First-principles data

1. hydroxylated anatase TiO₂(001) at a terminal OH coverage of 4.7 nm⁻², Ti atom (in I3Ti; bonded to 3 I, and to 2 O of the surface) of the adsorbed product of the step O-H* + TiI4 → O-TiI3* + HI, adsorption density 0.78 nm⁻²: HSE06 ΔSCF on r2SCAN+rVV10 geometries (remark: its lab check passed, but had no case like this; the real surface's full reconstruction is left out; its calibration, in a metal, may not carry over; the product may have lower forms; less sure for a transition metal in a compound) Ti 2p3/2 BE (vs. E_vac of the adsorbate-free surface, one-point calibration to experiment) 462.38 eV